DFT results

r²SCAN+rVV10 gives C6H12Cl2GeSe2 (Cmc21) a theoretical energy band gap of 2.67 eV.
r²SCAN+rVV10 predicts that monoclinic CeRb2I4Cl2 (No. 12) has a theoretical energy band gap of 0.96 eV.
HSE gives trigonal Ti8SrS16 (No. 164) a theoretical energy band gap of 0.00 eV.
r²SCAN gives orthorhombic GaVHf (No. 74) a theoretical energy band gap of 0.00 eV.
HSE gives Ag3Co2Br8 (C2/m) a theoretical energy band gap of 0.00 eV.
r²SCAN predicts that tetragonal PdNiFe2 (No. 139) has a theoretical energy band gap of 0.00 eV.
HSE predicts that trigonal Np2HgBr6 (No. 162) has a theoretical energy band gap of 3.10 eV.
HSE gives triclinic AgAs2F12 (No. 2) a theoretical energy band gap of 2.99 eV.
HSE gives monoclinic AuAgTlS2 (No. 13) a theoretical energy band gap of 0.00 eV.
r²SCAN predicts that orthorhombic Al2SrBa2Si2 (No. 71) has a theoretical energy band gap of 0.00 eV.
r²SCAN predicts that cubic AlPdLi2 (No. 216) has a theoretical energy band gap of 0.00 eV.
HSE gives monoclinic Au3Rb3Cl8 (No. 15) a theoretical energy band gap of 0.99 eV.
HSE predicts that Cs4TcSiS6 (P1) has a theoretical energy band gap of 1.99 eV.
r²SCAN gives cubic AuCa3Ba (No. 221) a theoretical energy band gap of 0.00 eV.
r²SCAN+rVV10 predicts that BiAlS (C2/m) has a theoretical energy band gap of 0.00 eV.
r²SCAN gives hexagonal AlNi3Zr2 (No. 194) a theoretical energy band gap of 0.00 eV.